Simulation summary

N1 Ta2 Zr1 (P4/nmm, No. 129) was studied in HSE06, where its calculated band-gap energy equals 0.00 eV.